DFT results

## Cu(001)/GaPO₄(011̄2) (berlinite type) interface
r²SCAN+rVV10 results
remark: this method failed a lab check: a work of adhesion's change between two substrates
interfacial work of separation: 0.890 J m⁻²
metal–substrate work of adhesion W_a (not exceeding 2σ_metal): 0.893 J m⁻²
contact angle θ: 124 deg

## cubic MgAg(100) grown on monoclinic PbTi₃O₇(001)
r²SCAN+rVV10 results
remark: this method failed a lab check: work of separation
interfacial work of separation: 1.67 J m⁻²